Simulation summary

Crystal & Space group & Case & Method & ΔM$_{tot}$ [Bohr magnetons] \\
\hline
Ca$_2$V$_3$O$_8$ & C2/m & neutral point defect Vac$_{Ca}$, in the calcium-rich limit & r2SCAN+U & -2 \\